Calculated properties

ωB97X-D3(BJ) predicts that gaseous InH3(PMe3)⁺ (doublet, in loosely held pieces, cation of: trihydrido(trimethylphosphine)indium) has a shortest In-H distance of 1.734 Å and a In-P distance of 2.593 Å.
r2SCAN+rVV10 predicts that an isolated Pt adatom on H-passivated Si(111) with one H per top-layer Si atom (remark: it lies within the top layers, so is no ordinary adatom) has a distance to the nearest Si atom (at its lowest site) of 2.39 Å, a height above the clean surface's outermost atom (at its lowest site) of -1.55 Å and a magnitude of its Hirshfeld spin moment (at its lowest site) of 0.00 μB.
r2SCAN gives a Zn atom (bonded to 4 O at 1.94 to 2.03 Å) in a-InGaZnO4 (cooling rate 270 K/ps) (defect-free, quenched sample 7) (remark: such values missed their lab check; a learned potential made the glass) a quadrupole coupling C_Q of ⁶⁷Zn of 27.3 MHz and a field-gradient asymmetry η of 0.08.
RPA+rSE@PBEsol//r2SCAN+rVV10 gives adsorbed BCl3 on alpha-quartz SiO2(0001), 9.7 geminal SiOH/nm² (coverage 0.70 per nm², intact) (remark: not checked against measurements) an adsorption energy (negative if bound) of -0.60 eV.